First-principles data

tetragonal Hf0.5Zr0.5O2:Ce (P42/nmc, Ce at 18.8% of cations), σ = 0, single SQS configuration, Hf13Zr13Ce6O64 by LDA (remark: the same calculation in r2SCAN+rVV10 missed its lab check; the tetragonal cell is distorted, and is tetragonal only on average) → mean static relative permittivity at constant strain 33.2, ε_min^S (static, smallest principal value) 26.9, intermediate principal value of the clamped static dielectric tensor 32.1, highest principal component of the static clamped-strain permittivity 40.5
t-phase Hf0.5Zr0.5O2 (space group P42/nmc), lattice-matched to the polar phase's (011) plane under +1% biaxial strain, own minimum-energy orientation, cation disorder from a single Hf16Zr16O64 SQS by PBEsol (remark: the same calculation in r2SCAN+rVV10 missed its lab check; linear only in small fields; functionals disagree widely) → mean static relative permittivity at constant strain 85.1, static relative permittivity perpendicular to the film plane, strain held fixed, 4-fold axis lying in the plane 66.2, ε_min^S (static, smallest principal value) 18.6, intermediate principal value of the clamped static dielectric tensor 66.2, highest principal component of the static clamped-strain permittivity 170.3
Fe-doped tetragonal (P42/nmc) ZrO2 with Fe on 6.25% of cation sites and compensating vacancies on 1.56% of O sites, σ = 0, single SQS configuration, Zr30Fe2O63 by PBEsol (remark: the same calculation in r2SCAN+rVV10 missed its lab check; the cell is held, and may deform if free) → mean static relative permittivity at constant strain 50.5, ε_min^S (static, smallest principal value) 21.3, intermediate principal value of the clamped static dielectric tensor 60.9, highest principal component of the static clamped-strain permittivity 69.3
tetragonal (P42/nmc) Hf0.5Zr0.5O2 with Sr on 6.25% of the cation sites and compensating vacancies on 3.12% of the O sites, clamped to the polar phase's (111) plane at -2% biaxial strain, in its own lowest orientation, one quasi-random Hf15Zr15Sr2O62 cell by PBEsol (remark: the same calculation in r2SCAN+rVV10 missed its lab check; the tetragonal cell is distorted, and is tetragonal only on average) → mean static relative permittivity at constant strain 28.7, static permittivity normal to the film at fixed strain, with its fourfold axis at about 55° to the film's normal 31.4, ε_min^S (static, smallest principal value) 27.0, intermediate principal value of the clamped static dielectric tensor 27.6, highest principal component of the static clamped-strain permittivity 31.6
La,Ga-codoped polar orthorhombic (Pca2_1) ZrO2 with La on 6.25% and Ga on 6.25% of the cation sites and compensating vacancies on 3.12% of the O sites, σ = 0, single SQS configuration, Zr28La2Ga2O62 by r²SCAN (remark: the polar phase is strongly distorted; linear only in small fields) → mean static relative permittivity at constant strain 34.8, static k value along the long a-axis at fixed strain 21.7, clamped static relative permittivity along b 30.8, εc at fixed strain (static, polar axis) 51.8
ZrO2:Y (6.25 cat%) in the monoclinic P21/c phase with compensating V_O on 1.56% of sites, lattice-matched to the polar phase's (001) plane under -1% biaxial strain, own minimum-energy orientation, cation disorder from a single Zr30Y2O63 SQS by r2SCAN+rVV10 (remark: not checked against measurements) → mean static relative permittivity at constant strain 18.8, ε⊥ at constant strain (long axis ∥ film normal, twofold axis in the film plane) 16.2, orientationally averaged ε∞ 4.81, ε_min^S (static, smallest principal value) 15.9, intermediate principal value of the clamped static dielectric tensor 19.8, highest principal component of the static clamped-strain permittivity 20.6
polar orthorhombic (Pca21) Hf0.5Zr0.5O2 with In on 12.5% of the cation sites and Ta on 12.5% of the cation sites, stress-free, one quasi-random Hf12Zr12In4Ta4O64 cell by r²SCAN → mean static relative permittivity at constant strain 24.4, static k value along the long a-axis at fixed strain 20.9, clamped static relative permittivity along b 26.7, εc at fixed strain (static, polar axis) 25.6
tetragonal (P42/nmc) Hf0.5Zr0.5O2 with Al on 12.5% of the cation sites, Ce on 6.25% of the cation sites and compensating vacancies on 3.12% of the O sites, stress-free, one quasi-random Hf13Zr13Al4Ce2O62 cell by r2SCAN+rVV10 (remark: this method missed its lab check; the tetragonal cell is distorted, and is tetragonal only on average) → mean static relative permittivity at constant strain 26.4, ε_min^S (static, smallest principal value) 21.4, intermediate principal value of the clamped static dielectric tensor 27.2, highest principal component of the static clamped-strain permittivity 30.5
P42/nmc tetragonal ZrO2:(Sc,F), Sc on 12.5% of cation sites, F on 6.25% of anion sites, σ = 0, single SQS configuration, Zr28Sc4O60F4 by HSE06 (remark: the same calculation in r2SCAN+rVV10 missed its lab check; the tetragonal cell is distorted, and is tetragonal only on average) → mean static relative permittivity at constant strain 32.7, ε_min^S (static, smallest principal value) 19.8, intermediate principal value of the clamped static dielectric tensor 33.5, highest principal component of the static clamped-strain permittivity 44.8
Hf0.5Zr0.5O2 (polar orthorhombic Pca2₁) doped with Sr on 3.12% of the cation sublattice and charge-balanced by vacancies on 1.56% of O sites, (111) film, εxx = εyy = +1%, single SQS cell (Zr16Hf15SrO63) by LDA (remark: not checked against measurements) → mean static relative permittivity at constant strain 23.9, film k value (static, out-of-plane, fixed strain) 23.5, orientationally averaged ε∞ 5.27, static k value along the long a-axis at fixed strain 20.9, clamped static relative permittivity along b 25.6, εc at fixed strain (static, polar axis) 25.2
Ti-doped polar orthorhombic HfO2 (Pca2₁) with Ti on 12.5% of cation sites, (111) film, εxx = εyy = -2%, single SQS cell (Hf28Ti4O64) by LDA (remark: not checked against measurements) → mean static relative permittivity at constant strain 22.7, film k value (static, out-of-plane, fixed strain) 24.5, orientationally averaged ε∞ 5.50, static k value along the long a-axis at fixed strain 20.6, clamped static relative permittivity along b 25.1, εc at fixed strain (static, polar axis) 22.5
Gd,Sc-codoped polar orthorhombic (Pca2_1) HfO2 with Gd on 6.25% and Sc on 6.25% of the cation sites and compensating vacancies on 3.12% of the O sites, σ = 0, single SQS configuration, Hf28Gd2Sc2O62 by HSE06 → mean static relative permittivity at constant strain 21.0, static k value along the long a-axis at fixed strain 18.7, clamped static relative permittivity along b 21.4, εc at fixed strain (static, polar axis) 23.0